First-principles data

Within ωB97M-V//r2SCAN+rVV10 with a CCSD(T) cluster correction, the reaction O-SiH2(NHtBu)* + H2O → O-SiH2(OH)* + tBuNH2 (co-reactant's ligand exchange; following O-H* + SiH2(NHtBu)2 → O-SiH2(NHtBu)* + tBuNH2; the grafted Si is bonded to one O of the surface) on amorphous SiO2 with 4.1 OH per nm² (1.45 nm² cell) (remark: r2SCAN+rVV10 missed its lab check on barriers; a higher saddle may lie on the way; one patch of a glass that a learned potential made) is found to have an activation barrier (from the adsorbed state) of 0.29 eV, a transition-state energy (relative to the separated reactants) of -0.13 eV and an overall barrier (largest rise from any state to a later one, desorption included) of 0.29 eV.